rev-vdW-DF2//r²SCAN+rVV10 gives the reaction O-Ru(C5H5)* + N2H4 → O-Ru(NHNH2)* + CpH (co-reactant's ligand exchange; following O-H* + RuCp2 → O-Ru(C5H5)* + CpH; the grafted Ru is bonded to one O and one OH of the surface) on α-cristobalite SiO2(101) with 4.9 single silanols per nm² (1.63 nm² cell) (remark: not checked against measurements) an energy of adsorption before reaction, with negative values for bound states of -1.57 eV, a reaction energy with both reactants and products at infinite separation of 2.48 eV, a reaction energy at the most stable site found, from separated reactants to separated products of 1.91 eV, a reaction energy from separated reactants to adsorbed products, before desorption of -0.53 eV and a ΔE_des of the gaseous product of 3.01 eV.

r²SCAN ΔSCF predicts that an O atom (neighbours Ga at 1.83 Å (which has 4 O), Zn at 2.00 Å (4 O), In at 2.06 Å (5 O)) in a-InGaZnO4 (low density, 4.75 g/cc) (non-defective cell, melt-quench realization 7) (remark: not checked against measurements; a learned potential made the glass) has an O 1s core-level binding energy shift relative to the O average in the defect-free film of 0.14 eV.

r²SCAN on HSE06 geometries gives the vacancy–H complex (V(N)–H(i)) in wurtzite AlN (charge +1, spin 1/2, about C1 symmetry, nucleus: N with 4 Al at 1.86 to 1.89 Å, 1.86 Å from the atom with the most spin, mean of 2 alike) (remark: this charge is never the stable one; the sign means little, as η is near 1) a ¹⁴N NQCC of 0.20 MHz.

r²SCAN+rVV10 gives the etch step XeF2(g) → F (on 2 Cu) + XeF (on 2 Cu) (XeF2 breaking its Xe-F bond) on (100)-oriented copper with a clean surface (1.01 nm² surface cell) (remark: not checked against measurements) a ΔE from the separated reactants to the product of -2.58 eV.